First-principles data

Calculations on a freestanding (010)-oriented HfO₂ thin film 6 cation layers thick, cut from the ferroelectric orthorhombic Pca2_1 phase (bulk P along [001], H₂O surface density of 4 per 26 Å² on each of the two faces) with PBEsol on r2SCAN+rVV10 geometries (remark: the same calculation in r2SCAN+rVV10 missed its lab check; the bare film is only metastable) yield an E_ads per H₂O on the clean slab (negative if exothermic) of -1.241 eV.
Calculations on a free-standing (001) film of 4 cation layers cut from polar orthorhombic (Pca21) Hf0.5Zr0.5O2 (polar axis c, Hf and Zr in alternate planes, 1×2 cell, with 1 × (O²⁻ added on the positive face and O²⁻ taken off on the negative face) per 53 Å² cell) with one-shot HSE06 on r2SCAN+rVV10 orbitals and geometries (remark: not checked against measurements; it may have no barrier to the lower form; rough, as the bare film leaves this phase; only metastable) yield a surface charge-pair formation energy E_f with respect to the clean film (per pair, negative when favoured) of 2.862 eV.